Q: What does r2SCAN meta-GGA give for H in an interstitial position complexed with Cl on the C site (H_i–Cl_C) in 4H-SiC (most stable geometry for each charge state) (remark: not checked against measurements)?
A: The relaxation volume (charge +1, Fermi level at the valence band top) is 14.6 Å³, the relaxation volume (charge +1, Fermi level at the conduction band bottom) is 15.0 Å³, the slope of the formation energy with tensile biaxial strain in the (001) plane (charge +1, Fermi level at the valence band top) is -409 meV/%, the slope of the formation energy with tensile strain under uniaxial stress along [100] (charge +1, Fermi level at the valence band top, minimum over orientations) is -167 meV/% and the slope of the formation energy with tensile strain under uniaxial stress along [100] (charge +1, Fermi level at the valence band top, maximum over orientations) is -157 meV/%.

Task: estimate the r2SCAN meta-GGA result for Cu on the Hf site (Cu_Hf) in baddeleyite-type HfO2 (most stable geometry for each charge state) (remark: not checked against measurements).
Answer: relaxation volume (charge -2, Fermi level at the valence band top) 3.2 Å³ and relaxation volume (charge -2, Fermi level at the conduction band bottom) 1.5 Å³